A neutral nitrogen monovacancy (V_N) (next to 6 Sc) in InSc₅N₆ (space group C2/m) (36-site supercell) was studied in PBEsol, where its calculated width of the largest electronic gap close to EF equals 0.424 eV and its calculated E_gap (HOMO-LUMO) equals 0.000 eV.